Q: What does HSE06 hybrid DFT give for BeCd4Te5 (I-4)?
A: The energy of formation is -0.56 eV per atom.

Task: estimate the r²SCAN+D3(BJ)-ATM result for TaZr2MoP4 (Pmm2).
Answer: energy of formation -1.09 eV per atom

Task: estimate the r²SCAN-L result for HfTiSe2Te2 (P2/m) (remark: doubtful: it includes the strain energy of another functional's geometry).
Answer: energy of formation -1.10 eV per atom

Q: What does r2SCAN meta-GGA give for Mg3ZnY2Si4 (Fmmm)?
A: The energy of formation is -0.41 eV per atom.

Q: What does HSE06 hybrid DFT give for SrLa2Se2F4 (I4/mmm)?
A: The energy of formation is -3.51 eV per atom.

Q: What does DFT (PBEsol) give for Be2ZnCdS4 (Pc)?
A: The energy of formation is -0.90 eV per atom.

Q: What does PET-MAD-S 1.6 (machine-learned potential) give for Ge2Sn4SiC (Amm2)?
A: The energy of formation is 0.40 eV per atom.

Q: What does r2SCAN meta-GGA give for Mo6RuAlC4 (P-6m2)?
A: The energy of formation is -0.01 eV per atom.

Q: What does r²SCAN-L give for TaWZr2C4 (Pmm2)?
A: The energy of formation is -0.18 eV per atom.

Q: What does r2SCAN meta-GGA give for PtCu (P4/nmm)?
A: The energy of formation is -0.11 eV per atom.

Q: What does r2SCAN meta-GGA give for cubic perovskite BaNbO3 (Pm-3m)?
A: The energy of formation is -3.17 eV per atom.

Q: What does TPSS give for TiPt5P (P4/mmm) (remark: doubtful: it includes the strain energy of another functional's geometry)?
A: The energy of formation is -0.64 eV per atom.

Task: estimate the DFT (PBEsol) result for Ag4Pd4Ge (I4/mmm).
Answer: energy of formation -0.11 eV per atom

Q: What does MACE-MPA-0+D3(BJ) (machine-learned potential) give for Cs2SnSe3 (Cmcm)?
A: The energy of formation is -0.94 eV per atom.

Task: estimate the PET-OMat-S (machine-learned potential) result for V2Co (I4/mcm).
Answer: energy of formation -0.09 eV per atom

Task: estimate the r2SCAN meta-GGA result for Tl2PdF3Br (Amm2).
Answer: energy of formation -1.51 eV per atom

Task: estimate the MS-B86bl result for CaPbHfZrO6 (Cm).
Answer: energy of formation -2.81 eV per atom

Q: What does DFT-LDA give for NaBiSSe (R3m) (remark: doubtful: it includes the strain energy of another functional's geometry)?
A: The energy of formation is -0.77 eV per atom.

Q: What does r2SCAN meta-GGA give for MgCuIn (F-43m)?
A: The energy of formation is -0.09 eV per atom.

Q: What does DFT-LDA give for Sr2AgAl (Amm2)?
A: The energy of formation is -0.21 eV per atom.

Task: estimate the SCAN+rVV10 result for RuCo2Ni2 (R-3m) (remark: doubtful: it includes the strain energy of another functional's geometry).
Answer: energy of formation 0.12 eV per atom

Q: What does r2SCAN meta-GGA give for NaPS (P2_1/m)?
A: The energy of formation is -0.71 eV per atom.

Task: estimate the DFT (PBEsol) result for Mg5CdTe3Se3 (Pmm2).
Answer: energy of formation -0.90 eV per atom

Task: estimate the PET-OMat-S (machine-learned potential) result for CrCo3 (Pm-3m).
Answer: energy of formation 0.04 eV per atom

Task: estimate the r²SCAN+D4 result for In5P2AsSb2 (R3m) (remark: doubtful: it includes the strain energy of another functional's geometry).
Answer: energy of formation -0.26 eV per atom

Q: What does DFT (PBEsol) give for Mg2Zn4Se5Te (P3m1)?
A: The energy of formation is -0.78 eV per atom.

Task: estimate the MS0 result for BaNi2Si2O7 (I4/mmm) (remark: not the ground state; doubtful: it includes the strain energy of another functional's geometry).
Answer: energy of formation -2.12 eV per atom

Task: estimate the DFT-LDA result for IrCu3 (P63/mmc).
Answer: energy of formation 0.16 eV per atom

Task: estimate the PET-OMat-S (machine-learned potential) result for Y2Ni3P4 (P-4m2).
Answer: energy of formation -1.06 eV per atom

Task: estimate the r²SCAN+rVV10 result for In6N3S2O (C2/m).
Answer: energy of formation -0.26 eV per atom

Q: What does HSE06 hybrid DFT give for SrAg2PbGe (Imm2)?
A: The energy of formation is -0.26 eV per atom.

Task: estimate the WC result for RbBiIn2I6 (R3) (remark: doubtful: it includes the strain energy of another functional's geometry).
Answer: energy of formation -0.79 eV per atom